DFT results

Q: What does HSE06 ΔSCF on r2SCAN geometries give for C on Al's site next to interstitial O in alpha-Al2O3 [R-3c] (charge -1, atom: Al with 6 O at 1.82 to 2.20 Å, 3.2 Å from the defect) (remark: such values missed their lab check, which had only other elements)?
A: The ΔE<sub>B</sub>(Al 2p) relative to the perfect crystal is 0.13 eV.